Simulation summary

methylated amorphous SiO2 (a model of SiOCH), with 2.8 Si-CH3 and 1.4 OH per nm², carrying the product of O-H* + Ru(tmm)(CO)3 → O-Ru(CO)3(tmm·H)*, H2 adsorbed, slab cell with a surface area of 1.45 nm² by r2SCAN+rVV10 (remark: one patch of a glass that a learned potential made; the precursor's own reaction is doubtful; the slab may have a lower form) -> shortest adsorbate–surface H–O distance (H of the adsorbate, O of the surface) 2.71 Å, Q<sub>Bader</sub>(adsorbate) 0.00 e